Calculated properties

Sr2Y2O2S3 (C2/m) (on the lattice of Sr2Bi2O2S3) was studied in DFT-PBEsol (remark: doubtful), where its m_e* equals 0.68 mₑ.

Within DFT-HSE06, BiHgSrNa (#216) (-4.5% (001) biaxial strain, out-of-plane dimension fixed) is found to have a m_e* of 0.22 mₑ.

Within r2SCAN+D3(BJ), YInSe3 (R3m) is found to have a m_e* of 0.19 mₑ.

Au2MgSiS4 (#121) was studied in N12, where its m_e* equals 0.19 mₑ.

Within DFT-r2SCAN, PtSn3S7Te (#160) (+3% axial strain in the [0001] direction) (remark: doubtful) is found to have a m_e* of 0.54 mₑ.

C2H12Ga2N2 (#14) (pressure: 2 GPa) was studied in DFT (LDA), where its m_e* equals 1.53 mₑ.

Within DFT-HSE06, BaNb6O16 (Amm2) is found to have a m_e* of 0.64 mₑ.

Within GFN1-xTB (tight binding), Ti7HfO16 (#1) (remark: doubtful) is found to have a m_e* of 3.32 mₑ.

Within DFT-r2SCAN, Ca2ZrTiO6 (P4/mmm) (remark: doubtful) is found to have a m_e* of 0.72 mₑ.

SbInF6 (R-3) (-2.25% biaxial strain in the (0001) plane, other dimensions held) was studied in DFT-PBEsol (remark: doubtful), where its m_e* equals 0.63 mₑ.

Ag2ZnSiSe2Te2 (C2) (+1% uniaxial strain along [100]) was studied in DFT-PBEsol (remark: doubtful: the gap is so narrow that the bands may be inverted), where its m_e* equals 0.06 mₑ.

Within r2SCAN+D3(BJ), CO2 (#167) is found to have a m_e* of 0.70 mₑ.

AsSeI (#12) was studied in rVV10, where its m_e* equals 0.24 mₑ.

ZnAl2Mg2S6 (#12) was studied in SCAN (remark: doubtful), where its m_e* equals 0.41 mₑ.

Within SG4, TaNbI6Br2 (C2) (+0.75% uniaxial strain along [010]) is found to have a m_e* of 1.64 mₑ.

Within rVV10, C16H11ClO (#1) (+1.5% axial strain in the [010] direction) (remark: doubtful) is found to have a m_e* of 6.61 mₑ.